Simulation summary

rhombohedral bismuth telluride Bi$_8$Te$_3$ in R-3m, rhombohedral; vdW-DF3-opt2; formation energy -0.10 eV/atom
hexagonal Li-Fe-Be compound LiFe$_2$Be$_3$ in P6$_3$/mmc, hexagonal; DFT (PBE); formation energy -0.01 eV/atom
monoclinic sodium lithium sulfide Na$_3$Li$_7$S$_5$ in Cm, monoclinic; r2SCAN+rVV10; formation energy -1.43 eV/atom
monoclinic NaRuTeO$_6$ in P2/c, monoclinic; r2SCAN+rVV10; formation energy -1.29 eV/atom
trigonal manganese nickel antimonide Mn$_2$Ni$_2$Sb in P3m1, trigonal; r2SCAN meta-GGA; formation energy -0.24 eV/atom
tetragonal praseodymium oxyiodide in P4/nmm, tetragonal; rev-vdW-DF2; formation energy -2.77 eV/atom
hexagonal barium titanate in P6$_3$/mmc, hexagonal; r2SCAN+rVV10; formation energy -3.45 eV/atom [experiment: BaTiO3 (P4mm): formation enthalpy = -394.8 kcal/mol]
triclinic potassium cobalt iron oxide K$_3$CoFeO$_5$ in P1, triclinic; r2SCAN+U; formation energy -1.53 eV/atom
monoclinic sodium chromium oxide NaCr$_3$O$_8$ in C2/m, monoclinic; DFT (PBE); formation energy -1.90 eV/atom
cubic Nb-Rh-Au compound Nb$_6$RhAu in Pm-3, cubic; DFT (PBE); formation energy -0.20 eV/atom
rhombohedral potassium fluoride KF$_2$ in R-3m, rhombohedral; r2SCAN+rVV10; formation energy -2.00 eV/atom
orthorhombic sulfur dibromide in Aea2, orthorhombic; r2SCAN+D4; formation energy 0.09 eV/atom
tetragonal Cu$_2$VPN$_4$ in I-4, tetragonal; r2SCAN+rVV10; formation energy -0.48 eV/atom
tetragonal rubidium chromium fluoride RbCr$_2$F$_6$ in P4$_1$22, tetragonal; r2SCAN+U; formation energy -2.96 eV/atom
Cu3FeO4 in Ibam; r2SCAN meta-GGA; formation energy -0.92 eV/atom
cubic manganese titanium germanide Mn$_2$TiGe in Fm-3m, cubic; r2SCAN meta-GGA; formation energy -0.28 eV/atom
CsCu2F7 in Pmma; r2SCAN meta-GGA; formation energy -1.97 eV/atom
rhombohedral rubidium tantalum arsenide RbTaAs$_2$ in R-3m, rhombohedral; r2SCAN meta-GGA; formation energy -0.49 eV/atom
monoclinic copper cobalt fluoride CuCoF$_6$ in C2/c, monoclinic; r2SCAN+U; formation energy -1.89 eV/atom
trigonal lithium metaarsenate in P-31m, trigonal; r2SCANh; formation energy -1.65 eV/atom
tetragonal barium silver sulfide BaAg$_2$S$_2$ in I4/mmm, tetragonal; r2SCAN meta-GGA; formation energy -1.03 eV/atom
trigonal zinc indium sulfide Zn$_3$In$_2$S$_6$ in P3m1, trigonal; r2SCAN+rVV10; formation energy -0.81 eV/atom
trigonal Be$_2$VO$_4$H in P-3m1, trigonal; r2SCAN+rVV10; formation energy -2.52 eV/atom
hexagonal tungsten iridium boride WIr$_2$B$_3$ in P-6m2, hexagonal, no spin; r2SCAN meta-GGA; formation energy -0.14 eV/atom
hexagonal LaHBr$_2$ in P6$_3$/mmc, hexagonal; optB86b-vdW; formation energy -1.66 eV/atom
trigonal lithium gold chloride Li$_4$AuCl$_5$ in P-31m, trigonal; r2SCANh; formation energy -1.73 eV/atom
orthorhombic lead hafnate in Pnma, orthorhombic; r2SCAN+rVV10; formation energy -2.77 eV/atom
CuAu(CN)2 in Immm; r2SCAN meta-GGA; formation energy 0.30 eV/atom
tetragonal Ti-Ru-Cu compound Ti$_6$RuCu$_3$ in P4mm, tetragonal; r2SCAN+rVV10; formation energy -0.24 eV/atom
trigonal Cu$_2$B$_3$S$_4$ in P-3m1, trigonal; DFT (PBE); formation energy -0.18 eV/atom
trigonal magnesium nickel selenide MgNiSe$_2$ in P-3m1, trigonal; r2SCAN meta-GGA; formation energy -0.84 eV/atom
Li2SnSiS4 in Cm; r2SCAN+rVV10; formation energy -1.02 eV/atom